formula & symmetry & case & theory & Young's modulus (at small strain) [GPa] \\
\hline
La2O3 & P-3m1 & A-type structure, in tension along [0001], other stresses relaxed & r²SCAN & 91 \\
PtAl2 & Fm-3m & fluorite-type structure, in tension along [110], other stresses relaxed & r²SCAN & 124 \\
Ga$_2$O$_3$ & C2/m, monoclinic & β-Ga₂O₃ prototype, setting b < c < a, β = 104°, tensile axis ∥ [10$\bar{1}$], other σ$_{ij}$ = 0 & r²SCAN & 210 \\
Ru & Fm$\bar{3}$m, cubic & tensile axis ∥ [100], all other σ$_{ij}$ = 0 & r²SCAN & 340 \\
RuAl & Pm-3m & in compression along [100], other stresses relaxed & r²SCAN & 243 \\
SiC & F$\bar{4}$3m, cubic & tensile axis ∥ [110], all other σ$_{ij}$ = 0 & r²SCAN & 492 \\
Rh & Fm$\bar{3}$m, cubic & [111] compression with full transverse and shear relaxation & r²SCAN & 481 \\
C & Fd$\bar{3}$m, cubic & tensile axis ∥ [210], all other σ$_{ij}$ = 0 & r²SCAN & 1156 \\
TaN & P$\bar{6}$m2, hexagonal & WC prototype, [2$\bar{1}$$\bar{1}$0] tensile loading, all other stresses zero & r²SCAN & 595 \\
LiTaO$_3$ & R3c, rhombohedral & LiNbO$_3$ prototype, [10$\bar{1}$1] tensile loading, all other stresses zero & r²SCAN & 238 \\
Ir & Fm$\bar{3}$m, cubic & tensile axis ∥ [110], all other σ$_{ij}$ = 0 & r²SCAN & 614 \\
HfN & Fm$\bar{3}$m, cubic & tensile axis ∥ [100], all other σ$_{ij}$ = 0 & r²SCAN & 608 \\
Ge & Fd$\bar{3}$m, cubic & [111] compression with full transverse and shear relaxation & r²SCAN & 152 \\